Computed values

tetragonal Na<sub>4</sub>ZrSe<sub>4</sub> (No. 137) by r2SCAN+rVV10 → formation energy from the elements -1.36 eV/atom
Na3InO3 (P-1) by r2SCAN → formation energy from the elements -1.60 eV/atom
monoclinic Na<sub>2</sub>In<sub>2</sub>GeSe<sub>6</sub> (No. 9), (110) slab by r2SCAN+rVV10 → surface energy σ 0.39 J/m2
Y9In3N2 (P-3m1), neutral N vacancy by r2SCAN → vacancy-induced change in total magnetic moment 1.29 Bohr magnetons
orthorhombic Y<sub>5</sub>Si<sub>4</sub> (No. 62) by r2SCAN (remark: the magnetic order is undecided) → magnetization M 0.26 μ_B/atom
Na2Cu5Si4O14 (P-1) by r2SCAN → atomic volume 12.0 A^3/atom
half-Heusler ZrPdSn, temperature: 300 by HSE06 → component of the lattice thermal conductivity tensor along c at 300 K (DFT-HSE06, BTE) 16.22 W/m·K
orthorhombic Sr<sub>7</sub>In<sub>3</sub>N<sub>2</sub> (No. 65) by r2SCAN+rVV10 → elongation of the equilibrium crystal shape 1.02, flatness of the Wulff construction 1.01, Wulff-averaged surface energy 0.731 J/m2, formation energy of a 5 nm nanoparticle -0.489 eV/atom, Wadell sphericity of the Wulff polyhedron 0.96
hexagonal YCo<sub>3</sub>Ni<sub>2</sub> (No. 191) by r2SCAN → crystal density 7.78 g/cm3, energy relative to competing phases 49 meV/atom, crystal binding energy relative to isolated atoms 4.75 eV/atom, DOS(E<sub>F</sub>) 0.90 per eV per atom
hexagonal GdNi<sub>3</sub>AlB (No. 191), (11-22) slab by r2SCAN → ΔE<sub>ads</sub>(COOH) at the r²SCAN level -2.27 eV, ΔE<sub>ads</sub>(HCOO) at the r²SCAN level -3.07 eV, COOH adsorption energy minus HCOO adsorption energy with the r2SCAN meta-GGA functional 0.801 eV
CuGaTeS (Cc) by HSE06 → calculated direct gap E<sub>g</sub>^dir 1.69 eV, calculated E<sub>g</sub> (with SOC) 1.62 eV
cubic SrSiO<sub>3</sub> (No. 221) by HSE06 → calculated E<sub>gap</sub> 4.85 eV
monoclinic Au<sub>5</sub>GeO<sub>4</sub> (No. 14), (10-2) slab by r2SCAN → surface energy σ 0.45 J/m2
monoclinic TlCr<sub>3</sub>S<sub>5</sub> (No. 12), (20-1) slab by band alignment (HSE06, as a correction to r2SCAN+rVV10) (remark: about 0.5 eV less on a face of like energy) → HSE06 conduction band offset relative to CdTe for the most stable surface 0.45 eV
Li2ZnSnO4 (I-4m2) by r2SCAN → crystal density 5.55 g/cm3, energy relative to competing phases 37 meV/atom, crystal binding energy relative to isolated atoms 4.30 eV/atom
tetragonal HfRhCu<sub>2</sub> (No. 123) by r2SCAN → formation energy from the elements -0.34 eV/atom